magnesium germanium nitride in P21/c, No. 14, (010)-plane biaxial strain: -2% by PBEsol => effective mass of electrons 0.25 m_e
Al5N6Sc in R3, No. 146 by SevenNet-l3i5+D3(BJ) (machine-learned potential) => formation energy from the elements -1.56 eV/atom
C5NbTa2W2 in R-3m, No. 166, (0001)-plane biaxial strain: +1.5% by PET-MAD-S 1.6 (machine-learned potential) => atomic volume 11.0 Å^3/atom
HfTiSi2 in P21/m, +2% biaxial strain in the (100) plane by PBE => N(E) within ~0.2 eV of EF 0.290 states/eV per atom, E(ε) − E(0) 11.27 meV/atom, ⟨σ∥⟩ (tension positive) 5.647 GPa
KSrNb2O6 in P4/mmm by r2SCAN => D_calc 5.234 g/cc, ⟨dNN⟩ 2.171 Å, unit-cell edge length a 5.680 Å, c 4.017 Å, mean bond length between the K site and its 12 nearest neighbours 2.867 Å
Cu3Ni in R-3m, No. 166, (0001)-plane biaxial strain: +2% by LDA => calculated band-gap energy 0.00 eV; vs expt.: unstrained Cu0.75Ni0.25 (alloy, Fm-3m): band gap = 0 eV (metallic, no gap)
Al4As5Ga in Imm2, No. 44, +0.5% strain applied along the [001] axis by HSE06@PBE => calculated min. direct gap 2.120 eV
cesium germanium chloride in R3m, No. 160 by PBEsol => unit-cell edge length a 7.451 Å, c 9.194 Å, D_calc 3.515 g/cc, ⟨dNN⟩ 2.688 Å; vs expt.: CsGeCl3 (hexagonal): density = 3.15 g/cm³ (298 K)
TiSiC2 in R3m, -1.5% biaxial strain in the (0001) plane by PBEsol (remark: without LO-TO splitting) => top zone-centre optical mode 765 cm-1
Al2GaIn2N8Y3 in Cm, No. 8 by LDA => calculated min. direct gap 1.391 eV
Nb2P3Ta in P2/m, No. 10 by AM05 => N(E) within ~0.4 eV of EF 0.656 states/eV per atom
FeMnO4Si in P212121, No. 19 by r2SCAN => net magnetic moment μ 0.00 μ_B/atom
cubic barium fluoride, (110)-plane biaxial strain: -1% by LDA => calculated band-gap energy 6.31 eV; vs expt.: unstrained BaF2 (Fm-3m): band gap = 10.6 eV
orthorhombic germanium telluride, (001) in-plane biaxial strain of +2%, no out-of-plane cell relaxation by rev-vdW-DF2 => E(ε) − E(0) 5.235 meV/atom, ⟨σ∥⟩ (tension positive) 1.499 GPa
lithium chloride in P63mc, No. 186 by PBE+D3 => wavenumber of the lowest-lying optical phonon at the Brillouin zone centre (negative if imaginary) 71.57 cm-1
MnCoB2P2 in Pm by PBEsol => calculated band-gap energy 0.00 eV
Ag5InSn2 in Pmm2, No. 25, (010) in-plane biaxial strain of +2.4%, no out-of-plane cell relaxation by PBE => ⟨dNN⟩ 3.031 Å, shortest center-to-vertex distance in the In coordination polyhedron 3.032 Å, longest In–neighbour distance in the first coordination sphere 3.361 Å
AsO5Ta in Pnma, No. 62 by PBE => atomic volume 16.3 Å^3/atom
C2TaTi in P4/mmm, No. 123, external pressure of 5 GPa by PBEsol => unit-cell edge length a 3.085 Å, c 4.338 Å, D_calc 10.17 g/cc, ⟨dNN⟩ 2.169 Å
BiGaMn2O5 in P63/mmc, No. 194 by PBE+U => formation energy from the elements -1.93 eV/atom
Co3GeIrSi in Pm, No. 6 by PBE => net magnetic moment μ 0.28 μ_B/atom
MnFePtNi in Pmmm, +3% biaxial strain in the (010) plane, other dimensions held by PBE (remark: not the ground state) => N(E) within ~0.2 eV of EF 1.273 states/eV per atom, near-EF spin polarization 9.05 %, largest atomic spin magnetic moment 3.003 μB
AlGaInP3 in Cm, No. 8 by RPBE+D3 => hole conductivity effective mass (directional harmonic mean) 0.266 m_e
Li3Ag in Fm-3m by r2SCAN+D3(BJ) => atomic volume 16.1 Å^3/atom